DFT results

r²SCAN+rVV10 gives Cl8PtS2 (P2_1/c) a m_e* of 2.70 m0.
r²SCAN+rVV10 predicts that C15H18NOP (P2_1) has a m_e* of 7.30 m0.
r²SCAN+rVV10 predicts that BiBr6In (C2) has a m_e* of 1.30 m0.
r²SCAN+rVV10 predicts that K7S6U (R3) has a m_e* of 8.00 m0.
r²SCAN+rVV10 gives Br6CdRb2Tl2 (C2/m) a m_e* of 0.70 m0.
r²SCAN+rVV10 predicts that AuCsMgSe2 (Cmme) has a m_e* of 0.41 m0.
r²SCAN+rVV10 predicts that Tl2InGaSe4 (I-4) has a m_e* of 0.58 m0.
r²SCAN+rVV10 predicts that NaTlPuBr6 (P-31c) has a m_e* of 40.00 m0.
DFT-r2SCAN predicts that Sr6YGa(BO3)6 (R-3) has a m_e* of 0.55 m0.
DFT-r2SCAN predicts that Pb2TiO(SeO3)2ClF (P21) has a m_e* of 2.30 m0.
r²SCAN+rVV10 predicts that AgBr4Pd (C2/c) has a m_e* of 2.50 m0.
r²SCAN+rVV10 predicts that AsRbS4Sr (P2_1/m) has a m_e* of 0.91 m0.